Computed values

NbAgN2 (space group R-3m, rhombohedral) by DFT (r2SCAN) => volume 13.4 Å³/atom